First-principles data

CrRu2Zn (P4/mmm), neutral Cr-on-Zn antisite, 32-atom cell by PBEsol+DMFT → max. long-lived d moment (PM state) 1.133 μ_B, maximum instantaneous local moment of a d shell 2.273 μ_B
MoVSe₄ (Pmma, no. 51), Bi(Se) defect (next to 1 Mo and 2 V), 1 in every 16 substituted by PBEsol+DMFT → max. long-lived d moment (PM state) 0.787 μ_B, maximum instantaneous local moment of a d shell 1.992 μ_B
CrPt₆Au (P4/mmm, no. 123), Zn(Pt) defect (next to 4 Au and 8 Pt), 1 in every 24 substituted by PBEsol+DMFT → max. long-lived d moment (PM state) 3.286 μ_B, maximum instantaneous local moment of a d shell 3.581 μ_B
HoFe₂B₂ (I4/mmm, no. 139), (100) face, 3.6 Å thick by PBEsol+DMFT → max. long-lived d moment (PM state) 1.487 μ_B, maximum instantaneous local moment of a d shell 2.179 μ_B, quasi-particle mass in units of the bare band mass 3.358
CrPt₅, (010) surface slab, approximately 12 Å thick, with Ni on the outermost Pt sites by PBEsol+DMFT → max. long-lived d moment (PM state) 3.423 μ_B, maximum instantaneous local moment of a d shell 3.692 μ_B
TiMoN (P4/nmm, no. 129), V(Ti)× defect, 24-atom supercell by PBEsol+DMFT → max. long-lived d moment (PM state) 0.126 μ_B, maximum instantaneous local moment of a d shell 1.745 μ_B
Hf4Cr3C2N5 (R3m), S substituting for N (site 1 of 5), 6.67% S by PBEsol+DMFT (remark: doubtful: the cells may differ in a second way, such as a distortion that only some of them made, so their differences needn't come from the stated change) → max. long-lived d moment (PM state) 2.650 μ_B, maximum instantaneous local moment of a d shell 3.034 μ_B
Sc₆FeSe₂ (P-62m, no. 189), (10-10) face, 12.7 Å thick by PBEsol+DMFT → max. long-lived d moment (PM state) 0.168 μ_B, maximum instantaneous local moment of a d shell 1.759 μ_B, quasi-particle mass in units of the bare band mass 1.042
η-carbide-type Ti₄Ni₂O by PBEsol+DMFT → max. long-lived d moment (PM state) 0.358 μ_B, maximum instantaneous local moment of a d shell 1.658 μ_B
perovskite manganese metatitanate, (100) face, 10.6 Å thick by PBEsol+DMFT (remark: not the ground state) → max. long-lived d moment (PM state) 4.834 μ_B, maximum instantaneous local moment of a d shell 4.851 μ_B
IrNi₅ (P-62m, no. 189), V(Ir)× defect, 36-atom supercell by PBEsol+DMFT → max. long-lived d moment (PM state) 0.408 μ_B, maximum instantaneous local moment of a d shell 1.061 μ_B
RhNiCuGa (F-43m, no. 216) by PBEsol+DMFT → max. long-lived d moment (PM state) 0.067 μ_B, maximum instantaneous local moment of a d shell 1.134 μ_B, quasi-particle mass in units of the bare band mass 1.203